r2SCAN predicts that an O atom (bonded to 1 In and 2 Ga at 1.87 to 2.27 Å) in melt-quenched amorphous InGaZnO4 (quench rate 270 K/ps) (defect-free, quenched sample 2) (remark: such values missed their lab check; a learned potential made the glass) has a ¹⁷O C_Q of 3.59 MHz and a quadrupolar asymmetry parameter ηQ of 0.54.
r²SCAN+rVV10 predicts that the reaction O-H* + Mo(NtBu)2(NMe2)2 → O-Mo(NtBu)2(NMe2)* + HNMe2 (first ligand exchange) on hydroxylated α-cristobalite SiO2(101) with 4.9 single silanols per nm² (1.63 nm² cell) has a zero-point energy correction to the adsorption energy before reaction of 0.02 eV and a zero-point vibrational contribution to the energy of reaction, from isolated reactants to isolated products of 0.00 eV.